{"formula": "GaCu7Si2", "sg": "I4/mmm", "xc": "MACE-MPA-0 (machine-learned potential)", "lowest zone-center optical phonon frequency (negative if imaginary) [cm-1]": 60.02}
{"formula": "BiSnSe3", "sg": "P2_1/m", "xc": "PBEsol", "lowest zone-center optical phonon frequency (negative if imaginary) [cm-1]": 34.53}
{"formula": "FeNb5", "sg": "Cmmm", "xc": "MACE-MPA-0 (machine-learned potential)", "lowest zone-center optical phonon frequency (negative if imaginary) [cm-1]": 119.8}
{"formula": "Sn4CuCo2", "sg": "R-3m", "xc": "MACE-MPA-0 (machine-learned potential)", "lowest zone-center optical phonon frequency (negative if imaginary) [cm-1]": 70.65}
{"formula": "InAuMgCa", "sg": "Cmc2_1", "xc": "PBEsol", "lowest zone-center optical phonon frequency (negative if imaginary) [cm-1]": 61.80}
{"formula": "WTiO5", "sg": "Cm", "xc": "PET-OMat-S (machine-learned potential)", "lowest zone-center optical phonon frequency (negative if imaginary) [cm-1]": 81.78}
{"formula": "Be2MgTe3", "sg": "Cc", "xc": "PET-OMat-S+D3(BJ) (machine-learned potential)", "lowest zone-center optical phonon frequency (negative if imaginary) [cm-1]": 50.16}
{"formula": "SnAg2SSe2", "sg": "Cmc2_1", "xc": "PET-MAD-S 1.6 (machine-learned potential)", "lowest zone-center optical phonon frequency (negative if imaginary) [cm-1]": 22.09}
{"formula": "Pb6S2SeTe3", "sg": "C2/m", "xc": "PBEsol", "lowest zone-center optical phonon frequency (negative if imaginary) [cm-1]": 35.47}
{"formula": "AlCu3Pt4", "sg": "C2/m", "xc": "PBEsol", "remark": "doubtful: it relaxed to a cell whose proportions differ from the given one's by over 8%", "lowest zone-center optical phonon frequency (negative if imaginary) [cm-1]": 83.66}
{"formula": "ZrVAg", "sg": "P4/nmm", "xc": "PET-OMat-S (machine-learned potential)", "lowest zone-center optical phonon frequency (negative if imaginary) [cm-1]": 58.78}
{"formula": "Sn4AgAuPd2", "sg": "P-3m1", "xc": "SevenNet-l3i5 (machine-learned potential)", "lowest zone-center optical phonon frequency (negative if imaginary) [cm-1]": 38.21}
{"formula": "Al4FeLa", "sg": "Pmma", "xc": "SevenNet-l3i5 (machine-learned potential)", "lowest zone-center optical phonon frequency (negative if imaginary) [cm-1]": 75.38}
{"formula": "AlFeCrW", "sg": "F-43m", "xc": "r2SCAN", "lowest zone-center optical phonon frequency (negative if imaginary) [cm-1]": 173.0}
{"formula": "V5Cr", "sg": "P63/mmc", "xc": "SevenNet-0 (machine-learned potential)", "lowest zone-center optical phonon frequency (negative if imaginary) [cm-1]": 64.98}
{"formula": "Zr3Co2Ga4", "sg": "C2/m", "xc": "PBEsol", "lowest zone-center optical phonon frequency (negative if imaginary) [cm-1]": 91.70}